DFT results

Bi incorporated on the Sn sublattice (Bi_Sn) in SnGe4Si (P1, triclinic) (1-in-6 replacement) was studied in r2SCAN, where its computed gap between filled and empty levels equals 0.000 eV.
Within LAK, magnesium metasilicate (C2/m, monoclinic) (remark: doubtful: it includes the strain energy of another functional's geometry) is found to have a formation energy of -3.07 eV per atom. Experimentally, MgSiO3 (enstatite (orthorhombic), Pbca) has a formation enthalpy of -1546.8 kJ/mol (298.15 K).
Within PBEsol, a Ti2Sn(11-20) slab (P63/mmc, hexagonal) (d_slab = 4.7 Å) is found to have a density of states within about 0.2 eV of the Fermi level of 1.317 states/eV per atom.
Within LDA, a WGeSi(100) slab (I4mm, tetragonal) (d_slab = 8.1 Å) is found to have a work function of 5.09 eV.
Within PBE, a distrontium cuprate(001) slab (Immm, orthorhombic) (d_slab = 12.7 Å) is found to have a mean distance to the nearest neighbour of 2.158 Å, a distance between the film's outermost nuclei of 10.28 Å and a shortest distance between two atoms of 1.955 Å.
Within PBEsol, a Ta2W2TiC5(110) slab (I4/mmm, tetragonal) (d_slab = 4.4 Å) is found to have a mean distance to the nearest neighbour of 2.106 Å, a distance between the film's outermost nuclei of 2.237 Å and a shortest distance between two atoms of 2.068 Å.
Nb substituting for Al in Heusler TiAlRu2 (Fm-3m) (25% Nb) was studied in r²SCAN+rVV10 (remark: doubtful), where its density of states within about 0.4 eV of the Fermi level equals 0.393 states/eV per atom.
Na5InSe2S2 (P21, monoclinic) was studied in MACE-MPA-0 (machine-learned potential), where its transverse speed of sound in a polycrystal equals 1.790 km/s and its elastic Debye temperature equals 201.9 K.
ordered In0.6Al0.4P (I-4m2, tetragonal) was studied in PBEsol, where its lowest optical phonon at the zone centre (negative if imaginary) equals 54.13 cm⁻¹.
Within PBE+D3(BJ), a nanosheet of ZnTiO2Cl2 (Pmm2, orthorhombic) (2L) is found to have a cleavage energy of 0.25 J/m².
Within PBEsol, the (11-20) surface of AgAlS2 (P3m1) (15.7 Å film) is found to have an electron affinity of 4.26 eV.
Within r2SCAN, a BaAg2TiS4(010) slab (I222, orthorhombic) (d_slab = 10.5 Å) is found to have an electron affinity of 4.60 eV.
a CaPtGa(010) slab (Pnma, orthorhombic) (d_slab = 6.6 Å) was studied in r2SCAN, where its work function equals 3.29 eV.
Within PBE, a PtCu2(100) slab (I4/mmm, tetragonal) (d_slab = 6.9 Å) is found to have a density of states within about 0.2 eV of the Fermi level of 0.467 states/eV per atom.
a CoNiGe2(010) slab (Pmc21, orthorhombic) (d_slab = 17.9 Å) was studied in PBE, where its mean distance to the nearest neighbour equals 2.335 Å, its distance between the film's outermost nuclei equals 16.43 Å and its shortest distance between two atoms equals 2.295 Å.
Au2PTe3I2 (Pm, monoclinic) was studied in PBEsol, where its volume equals 28.2 Å³ per atom.
Within PET-OMat-S (machine-learned potential), MnCoFeNi5 (P4/mmm, tetragonal) is found to have a shear modulus (Hill average) of 78.34 GPa, a Young's modulus (Hill average) of 198.4 GPa, an elastic constant C11 of 182.7 GPa, an elastic constant C12 of 109.5 GPa, an elastic constant C13 of 116.5 GPa and an elastic constant C33 of 234.4 GPa.
a NiIrSi2(100) slab (Pmn21, orthorhombic) (d_slab = 6.9 Å) was studied in PBEsol, where its density of states within about 0.2 eV of the Fermi level equals 0.552 states/eV per atom.
Within r2SCAN, a zinc-blende magnesium selenide(110) slab (d_slab = 10.5 Å) is found to have a mean distance to the nearest neighbour of 2.524 Å, a distance between the film's outermost nuclei of 8.640 Å and a shortest distance between two atoms of 2.484 Å.
VMoCo2Ni2 (C2, monoclinic) was studied in WC (remark: doubtful: it includes the strain energy of another functional's geometry), where its energy of mixing from VMoNi4 and VMoCo4 in the C2/m structure equals 4.714 meV/atom.
A nanosheet of alpha-stannous oxide (1-layer) was studied in PBE+D3, where its electron affinity equals 2.38 eV. Experiment gives SnO (P4/nmm) an electron affinity of 3.8 eV (printed film about 4 nm thick, UPS).
an In2GaAlAs4(010) slab (Cm, monoclinic) (d_slab = 10.4 Å) was studied in HSE06@PBE, where its ionization potential equals 5.35 eV.
Within PBE, Mg2SnSiO6 (R3, rhombohedral) is found to have a volume of 10.3 Å³ per atom.
ordered Sn0.5Si0.5O2 (C2, monoclinic) was studied in PBEsol, where its bulk modulus equals 22 GPa.